MgO (Fm-3m), P on O's site, charge +2, spin 1/2, about C2 symmetry, nucleus: P with 1 O at 1.74 Å and 4 Mg at 2.24 to 2.41 Å, part of the defect and with the most spin by HSE06 hybrid DFT (remark: this charge is never the stable one; the isotropic part lacks core polarization) => isotropic ³¹P hyperfine coupling constant 81.2 MHz, axial hyperfine parameter b of phosphorus-31 (with A∥ = a + 2b) 264 MHz
4H-SiC (P6₃mc), P_Si–Nᵢ complex, 4H polytype, charge +1, spin 1/2, on the quasi-cubic site of Si, about C1 symmetry, nucleus: P with 4 C at 1.73 to 1.82 Å, part of the defect, 1.73 Å from the atom with the most spin by HSE06 hybrid DFT (remark: the isotropic part lacks core polarization) => isotropic ³¹P hyperfine coupling constant -77.6 MHz, axial hyperfine parameter b of phosphorus-31 (with A∥ = a + 2b) -3.56 MHz
zinc-blende Si₀.₅Ge₀.₅, P_Ge–V_Si complex, an ordered alloy, charge -2, spin 1/2, about Cs symmetry, nucleus: P with 3 Si at 2.30 Å, part of the defect, 3.66 Å from the atom with the most spin by HSE06 hybrid DFT (remark: the isotropic part lacks core polarization) => isotropic ³¹P hyperfine coupling constant -8.91 MHz, axial hyperfine parameter b of phosphorus-31 (with A∥ = a + 2b) -0.49 MHz
α-quartz SiO₂ (P3₂21), P_Si–V_O complex, charge 0, spin 1/2, about C1 symmetry, nucleus: P with 3 O at 1.60 to 1.64 Å, part of the defect, 2.62 Å from the atom with the most spin by DD-PBE0 on HSE06 geometries (remark: the isotropic part lacks core polarization) => isotropic ³¹P hyperfine coupling constant 1739 MHz, axial hyperfine parameter b of phosphorus-31 (with A∥ = a + 2b) 91.6 MHz
β-Si3N4 (P63/m), P on Si's site next to interstitial O, charge 0, spin 1/2, about Cs symmetry, nucleus: P with 1 O at 1.49 Å and 3 N at 1.66 to 1.69 Å, part of the defect, 3.0 Å from the atom with the most spin by r²SCAN on HSE06 geometries (remark: the isotropic part lacks core polarization) => isotropic ³¹P hyperfine coupling constant -1.09 MHz, axial hyperfine parameter b of phosphorus-31 (with A∥ = a + 2b) 0.85 MHz
3C-GaP, Gaᵢ, charge +2, spin 1/2, about Td symmetry, nucleus: P with 4 Ga at 2.33 to 2.37 Å, 4.57 Å from the atom with the most spin, mean of 12 alike by r²SCAN on HSE06 geometries (remark: the isotropic part lacks core polarization) => isotropic ³¹P hyperfine coupling constant 11.5 MHz, axial hyperfine parameter b of phosphorus-31 (with A∥ = a + 2b) 2.16 MHz
zinc-blende InP, Pᵢ, charge +2, spin 1/2, about C3v symmetry, nucleus: P with 4 In at 2.50 to 2.57 Å, 4.93 Å from the atom with the most spin, mean of 3 alike by PBEsol on HSE06 geometries (remark: this charge is never the stable one; the isotropic part lacks core polarization; in a test radical the isotropic part was over 25% off the all-electron value) => isotropic ³¹P hyperfine coupling constant 23.2 MHz, axial hyperfine parameter b of phosphorus-31 (with A∥ = a + 2b) 3.51 MHz